* ScYO3 (R-3): AM05 calculated smallest direct gap 4.506 eV
* Sn2Ir (Fm-3m), substitutional As on the Sn site, 1 out of 16: r2SCAN lattice constant a 6.348 Å, mean distance from the doped site to its 4 nearest neighbours 2.705 Å, change in volume per atom -0.642 %
* In2Ge2O7 (I41/amd), substitutional Te on the In site, 1 out of 8: HSE06 calculated widest gap near the Fermi level 2.880 eV, calculated gap between filled and empty levels 0.000 eV; vs measured: undoped In2Ge2O7 (C2/m): band gap 4.43 eV
* B2 CoTi (Pm-3m): PBEsol net spin moment of the cell 11.5 μB, largest spin moment on one atom 0.768 μB